With MS-B86bl, we obtain for a Li_In center in inverse perovskite InSc3N (1 out of 8) (remark: doubtful: it includes the strain energy of another functional's geometry) a substitutional energy of 2.19 eV. Calculations on the (110) surface of CuPd8 [I4/mmm, no. 139] (17.3 Å thick layer) with OFR2 yield a theoretical E_gap of 0.00 eV. Calculations on Al2Co5Ti3 [P4/mmm, no. 123] with BEEF-vdW yield a magnetic moment per atom of 0.28 μB/atom. Calculations on the (110) surface of ZrScP2 [P4/mmm, no. 123] (5.2 Å thick layer) with DFT-PBEsol (remark: doubtful) yield a WF of 3.91 eV.